Formula; Symmetry; System; Functional; Result
orthorhombic Y₂PF₃; Cmmm, No. 65; under 4 GPa; PBEsol; atomic volume 22.0 A^3/atom
cubic Ag₃NbS₄; P-43m, No. 215; -; PBE0; calculated min. direct gap 3.631 eV